Calculated properties

Compound & Space group & Functional & Remark & Result \\
\hline
palladium nickel silicide (PdNi$_7$Si$_8$) & Cm & PET-OMat-S (machine-learned potential) & - & formation energy -0.47 eV atom⁻¹ \\
Sc2C & P-3m1 & AM05 & - & electronic density of states near the Fermi level (within about 0.2 eV) 0.911 states/eV per atom; mean magnitude of the group velocity on the Fermi surface 2.086 10⁵ m/s \\
TiRu2RhAl2 & P4mm & GGA-PBEsol & - & formation energy -0.83 eV atom⁻¹ \\
ZrAl3-type MnPd$_3$ & - & GGA-PBEsol & not the ground state & formation energy -0.16 eV atom⁻¹ \\